Computed values

Compound  Symmetry  System  Theory  Remark  Result
scandium oxybromide  Pmmn  -  r2SCAN  or more  m*e along the heaviest axis 50 m0; largest principal effective mass of holes 50 m0
CsCl-type CaPd  -  compare: structure  RPBE against the same structure  -  RPBE energy relative to the lower-energy structure reported for its trial 10 meV per atom
SrPt₃Be₂  P6/mmm  -  PBEsol  -  electron-phonon-coupling-weighted log-average phonon energy 15.9 meV; λ × mean-squared phonon energy 218 meV²
Ti₂AuN  P6₃/mmc  -  r2SCAN+rVV10, for the best-conducting or the mean polarisation  -  lowest plasmon energy (best-conducting or mean polarization) 13.04 eV